First-principles data

1. ilmenite-type ZnTiO3 in R-3: r2SCAN+rVV10 volume 10.2 Å³/atom
2. AlSc3N2 in #194: Boltzmann equation in the hybrid HSE06 (remark: without scattering by electrons; metallic, and in good metals electrons carry most of the heat; the lattice part leaves out scattering by electrons, so may be too high) ratio of the best direction's lattice thermal conductivity to the worst's at 300 K by the Boltzmann equation in HSE06 1.71, lattice thermal conductivity in its worst direction at 300 K by the Boltzmann equation in HSE06 7.84 W/(m K), mean lattice thermal conductivity in HSE06 at 300 K 11.56 W/(m K)